DFT results

When Na on Ga's site in zinc-blende GaP (space group F-43m) (charge -2) is calculated with PBEsol (remark: its small supercell probably lowers the symmetry), the distance from Na to P (the 4 nearest P) is 2.53 Å and the stretching force constant between Na and P (the 4 nearest P) is 4.6 eV/Å².